Calculated properties

amorphous InGaZnO4 slab bearing 6.9 OH per square nanometer of surface, band of the O-H stretch of OH bonded to Al and In (one mode per cell) at the reacting site after the step O-H* + O-AlCl2* → (O)2AlCl* + HCl (earlier: AlCl3 monomer binds at O-H and loses Cl as HCl), 1.2 nm² per periodic cell by r²SCAN+rVV10 (remark: one small patch, and a learned potential made the glass; other bonds also changed, which the equation doesn't show; the product may have lower forms) → d_avg of the bonds involved in the stretching mode 0.960 Å, k∥ (Cartesian, interatomic, along the bond) 50.5 eV/Å²
dimerized Si0.5Ge0.5(100) (2×1) with one H adsorbed on every dimer atom, recoil ejection of GeH from the surface, GeH with 3 Ge-Si bonds to the surface given 9.832 eV of translational energy straight out along the normal, its Ge starting 1.49 Å under the highest atom, single run in a 1.22 nm² cell at 0 K by r²SCAN molecular dynamics → kinetic energy of GeH along the surface normal at t = 10.2 fs 8.95 eV, kinetic energy of GeH along the surface normal at t = 21.53 fs 6.95 eV, kinetic energy of GeH along the surface normal at t = 34.14 fs 4.81 eV, kinetic energy of GeH along the surface normal at t = 49.46 fs 3.36 eV, kinetic energy of GeH along the surface normal at t = 67.21 fs 2.55 eV, kinetic energy of GeH along the surface normal at t = 87.93 fs 1.88 eV
Rh(cyclo[CH2CHCHCHCHCH])(EtCp) adsorbed on Rh(100) by rev-vdW-DF2 (remark: an adsorbate's ring lies on the surface, and has nearly left its metal; some starts fell apart, so it may be short-lived) → shortest adsorbate-surface Rh-Rh bond length 2.55 Å, d_min(C–Rh), adsorbate C to surface Rh 2.09 Å, max. C-C bond length (adsorbate) 1.53 Å, max. Rh-C bond length (adsorbate) 2.50 Å, max. Rh-H bond length (adsorbate) 1.98 Å, max. C-H bond length (adsorbate) 1.18 Å
Ge(111), with one H on each top Ge atom, etch step (*Ge)GeH3 + *Ge-H → *Ge + *Ge + GeH4(g) (GeH4 leaving, with a neighbour's H; once the site has reacted with 2 H2), 1.25 nm² cell by RPBE//r²SCAN+rVV10 (remark: r2SCAN+rVV10 missed its lab check on barriers) → activation energy Ea 0.88 eV
hydroxylated (101) surface of α-cristobalite SiO2, 4.9 OH nm⁻², all single silanols, reaction O-H* + SbCl3 → O-SbCl2* + HCl (first ligand exchange), in-plane supercell area 1.63 nm² by transition-state theory on r²SCAN+rVV10 (remark: this method missed its lab check on barriers; the products lie above the transition state) → base-10 logarithm of the rate constant (s⁻¹) at 300 °C, with the adsorbed state as the initial state 6.8, base-10 logarithm of the rate constant (s⁻¹) at 400 °C, with the adsorbed state as the initial state 7.5
the reaction WOCl4* → WCl4* + O* on Si-terminated tetragonal WSi2(112) precovered with 14.5 Si per nm², 1.24 nm² cell by rev-vdW-DF2 (remark: this method missed its lab check on clean surfaces' barriers; the surface itself rearranges; the layer rearranges into a lower form than its reference; the barrier may be too high, as the path starts above the reactants' lowest state; the saddle has no imaginary mode on a rigid slab; the search may have missed a lower arrangement of the layer; further bonds break past the saddle) → activation barrier relative to the adsorbed reactant 0.56 eV
a 2-atom W cluster on bare monoclinic WO3(001), lowest form found, unreacted with the surface by PBEsol (remark: the same calculation in r2SCAN+rVV10 missed its lab check; may include a change of the surface itself; an atom lies within the surface; rests on an intact structure that is metastable against reacting with the surface) → Eb = [n E_adatom/slab − E_cluster/slab − (n − 1) E_slab]/n -0.48 eV, detachment energy of one atom to an isolated adatom -0.97 eV
O_i defect in amorphous In-Zn oxide, cation ratio In:Zn = 1:1, at a site where it rests at charge 0 as a peroxide ion, with O bonded to Zn at 1.99 Å, Zn at 2.16 Å, In at 2.21 Å, and O bonded to Zn at 2.12 Å, Zn at 2.19 Å, In at 2.30 Å, Fermi level at the conduction band minimum, against ½O2 by r2SCAN (remark: a learned potential made the glass; not checked against measurements, and a related check on crystals missed; one site in one model; includes a lasting rearrangement of the glass) → formation energy in charge state -2 -0.16 eV
ordered In0.75Al0.25As (P-43m, cubic), palladium dopant on an aluminum site (Pd_Al), chemically ordered alloy by r²SCAN+rVV10 with HSE06 band edges → ZPL energy for hole capture by the -1 charge state 0.67 eV
amorphous In-Zn mixed oxide with a molar In-to-Zn ratio of 5:1, O atom (bonded to 3 In and 1 Zn at 2.11 to 2.39 Å), non-defective cell, melt-quench realization 5 by HSE06 on r²SCAN geometries (remark: such values missed their lab check; a learned potential made the glass) → electric quadrupole coupling constant C_Q of the O-17 nucleus -3.09 MHz
Nd-doped polar orthorhombic ZrO2 (Pca2₁) with Nd on 6.25% of cation sites and charge-compensating vacancies on 1.56% of O sites, (111) film, -2% biaxial strain, Zr30Nd2O63 SQS cell, homogeneous polarization switching with polar and spacer layers interchanged by HSE06 on r²SCAN+rVV10 geometries (remark: not checked against measurements) → switching barrier Eb 36.0 meV per formula unit
B(OH)2-OSi(OH)3 + HF2⁻ reaction in water (B–O cleavage, borosilicate glass cluster model), no further explicit waters, etchant at 1 mol/L, associative path by ωB97M-V/SMD//B3LYP-D4 (remark: this method missed its lab check; with so few waters the barrier may be far off) → Gibbs free energy barrier at 25 °C (largest rise from the reactants or any preceding minimum) 55.5 kJ mol⁻¹, base-10 logarithm of the per-bond Eyring rate in s⁻¹ at 25 °C and an etchant concentration of 1 mol L⁻¹ 3.1, Eyring log(k2/M⁻¹ s⁻¹) per bond at 25 °C and infinite dilution 5.3
the gas-phase oxidative addition MoBr4 + H2O → MoH(OH)Br4 by CCSD(T)//ωB97X-D3(BJ) (remark: the same calculation in ωB97M-V missed its lab check on activation energies; its basis overbinds saddles with such heavy atoms, so the barrier is probably too low) → enthalpy barrier at 298 K with respect to the free reactants on the triplet potential energy surface 265.1 kJ mol⁻¹
AlCV2 (P6_3/mmc, hexagonal), germanium diffusing by the vacancy mechanism, substituting for Al, as a complex with a vacant Al site by optB86b-vdW on r²SCAN geometries (remark: the same calculation in r2SCAN missed its lab check; diffusion in real samples may be far faster) → activation energy for diffusion including the vacancy formation energy relative to bulk aluminum 3.42 eV
zinc-blende GaP (F-43m), Zn on Ga's site next to a vacancy of P, charge +1, spin 1/2, about C3v symmetry, nucleus: Ga with 4 P at 2.36 to 2.39 Å, 3.7 Å from the atom with the most spin, mean of 3 alike by PBEsol on HSE06 geometries (remark: this charge is never the stable one) → local spin population from Voronoi analysis 0.008 electrons
surface-fluorinated (-111)-oriented monoclinic HfO2 (fluorine areal density 18.3 nm⁻²), surface Hf atom (bonded to 3 O and 4 F, and to O of the adsorbate; 2.1 Å below the adsorbate-free surface's top heavy atom) beside intact adsorbed acetone, surface coverage 0.76 nm⁻² by HSE06 ΔSCF on r²SCAN+rVV10 geometries (remark: its lab check passed, but had no case like this; the surface is metastable, as it has a lower form; a bond of the surface opens; less sure for a transition metal in a compound) → Hf 4f7/2 BE shift from the substrate signal 1.03 eV
adatom–rest-atom Si(111)(2×2) dosed from the pristine state to 5.9 adsorbed HBr per nm², 1.53 nm² slab cell by RPBE//r²SCAN+rVV10 (remark: a rebuilt layer, which a real surface needn't reach; r2SCAN+rVV10 missed its lab check on level shifts) → ΔE_vac vs. the unmodified surface (referenced to the potential deep in the slab) 0.43 eV
N at the Σ5 (210)[001] symmetric tilt grain boundary in fcc Ag, most stable interstitial site, one solute atom per 0.75 nm² by r2SCAN (remark: this method missed its lab check) → segregation energy relative to an interstitial site in bulk Ag (negative = favorable segregation) -0.42 eV
fourth transition state in the aqueous cleavage of the Ge-O bond of Ge(OH)F2-OSiH3 (a cluster model of SiGe's oxide) by water, 3 further explicit waters, in pure water, associative path; at this point: H transfer by ωB97M-V/SMD//B3LYP-D4 → Ge–O(leaving group) Wiberg bond index 0.47, intrinsic atomic orbital partial charge on the central germanium atom 1.77 e, IAO-derived partial atomic charge on the O being displaced -0.89 e
β-Si3N4(0001) with 6.0 NH2 and 6.0 NH per nm², reaction N-H* + N-Ta(NMe2)4* → (N)2Ta(NMe2)3* + HNMe2 (later ligand exchange; following N-H* + Ta(NMe2)5 → N-Ta(NMe2)4* + HNMe2; the grafted Ta is bonded to one NH of the surface), 1.50 nm² cell by RPBE//r²SCAN+rVV10 (remark: not checked against measurements; may be largely strain) → energy of reaction including desorption of the gaseous product 0.01 eV, reaction energy to the adsorbed products, before desorption 0.51 eV, volatile by-product desorption energy -0.50 eV
surface reaction MoCl4_ads → MoCl3_ads + Cl_ads on tetragonal MoSi2(110) terminated by both Mo and Si atoms by optB88-vdW//rev-vdW-DF2 (remark: the same calculation in rev-vdW-DF2 missed its lab check) → activation barrier relative to the adsorbed reactant 0.63 eV, saddle-point energy with respect to the gaseous reactant -4.36 eV
the aqueous oxidation of the Si-Si bond of SiH2-SiH2 in the ring SiH2(SiH2)5 (a cluster model of amorphous silicon) by H2O2, 3 further explicit waters, etchant at 1 mol/L, multistep oxidation by r²SCAN-D4/SMD//B3LYP-D4 (remark: this method missed its lab check; the change with temperature is unreliable) → base-10 logarithm of the per-bond Eyring rate in s⁻¹ at 80 °C and an etchant concentration of 1 mol L⁻¹ -1.9
reaction Zr(CH3O)(MeCp)2* → Zr(MeCp)2* + CH3O* on Si-terminated ZrSi2(021) (axes c < a < b) by r²SCAN+rVV10//rev-vdW-DF2 (remark: this method puts whole depositions too far uphill) → reaction energy at infinite separation of the adsorbed species -0.65 eV
amorphous In-Ga oxide (In:Ga = 1:1), O atom (bonded to 2 In and 2 Ga; 3.55 Å from the defect) at an O vacancy holding two H (charge 0; as two H on metals; the missing O was bonded to 2 In and 2 Ga; nearest metals Ga at 2.2 Å, Ga at 2.2 Å, In at 2.3 Å, In at 2.8 Å and In at 3.4 Å) by r2SCAN (remark: not checked against measurements; a learned potential made the glass; with the core hole its sign may differ) → initial-state contribution to the O 1s binding energy shift from the average over O atoms in the defect-free film 0.53 eV, defect-induced initial-state shift in the O 1s binding energy of the same atom 0.08 eV
reaction (Cp)* → cyclo[CCHCHCHCH]* + H* on Si-terminated HfSi(210) (axes b < c < a) by rev-vdW-DF2 → r(C···H) of the scissile bond in the transition structure 1.59 Å, magnitude of the imaginary vibrational wavenumber at the saddle point, slab kept rigid 1157 cm^-1, Bader charge on the adsorbate in the transition state (net) -1.09 e, zero-point energy correction to the forward activation energy -0.19 eV
CTa (Fm-3m, cubic), vanadium dopant on a tantalum site, element-rich limits at μi = μi(pure element) or where a vacancy formation energy reaches zero, other compounds neglected by RPBE on r²SCAN geometries (remark: not checked against measurements) → dissolution energy of V from bulk V (Ta-rich) -0.41 eV, dissolution energy of V from bulk V (C-rich) -0.82 eV
[BaF(OH)(H2O)4] dissolved in water, roughly pentagonal pyramidal, singlet by B3LYP-D4/C-PCM with no outer waters → Ba–F bond length 2.442 Å, minimum Ba–O(H2O) bond distance 2.774 Å, longest Ba–OH2 bond length 2.871 Å, Ba–OH distance 2.776 Å
Cu (Fm-3m, cubic), bismuth as a solute on the (111) face, Bi dopant occupying a step-edge Cu lattice site, one dopant per 7.6 Å step length, non-reconstructed (332) vicinal slab, 11.7 Å terraces, close-packed B-step with a triangular microfacet by PBEsol → height relative to the unrelaxed step edge 0.40 Å, signed horizontal distance from the ideal, unrelaxed step edge (downhill positive) 0.21 Å, closest Bi-Cu contact 2.65 Å
amorphous InGaZnO_x (In/Ga/Zn molar ratio 3/2/1), Ga atom (bonded to 5 O at 1.82 to 2.07 Å), non-defective cell, melt-quench realization 8 by r2SCAN (remark: such values missed their lab check; a learned potential made the glass) → ⁷¹Ga QCC (C_Q) -17.4 MHz, EFG tensor asymmetry 0.42
W (Im-3m, cubic), fluorine atoms randomly occupying tungsten lattice sites, concentration of 3.0 per 100 host sites, no thermal vibrations, isotropic average by LDA + Kubo-Greenwood on PBEsol geometries (remark: spin-orbit coupling, which is left out, would probably raise it; many defects may have changed form on relaxing) → residual electrical resistivity 38.3 μΩ-cm, residual resistivity per unit defect concentration 13 μΩ cm per % of sites
SiF3 on the mixed cobalt/silicon-terminated CoSi2 (110) surface by rev-vdW-DF2 → adsorbate net charge from Bader charge analysis -0.13 e, adsorbate-induced work function change, one adsorbate per 1.21 nm² 0.68 eV, highest-frequency harmonic mode of the adsorbate 854 cm^-1
sublimation Co2(C8H17N2)4(s) → Co2(C8H17N2)4(g) (C8H17N2 has SMILES CC[N-]C(C)=NC(C)(C)C), crystalline molecular solid, P21/c symmetry, primitive-cell Z = 4 by r²SCAN-D4//rev-vdW-DF2 (remark: the same calculation in rev-vdW-DF2 missed its lab check on differences between like compounds) → sublimation energy excluding zero-point and thermal contributions 163.4 kJ mol⁻¹, enthalpy of sublimation at 298 K, estimated as the static sublimation energy minus 2RT 158.4 kJ mol⁻¹, D4 dispersion correction to the static sublimation energy 115.6 kJ mol⁻¹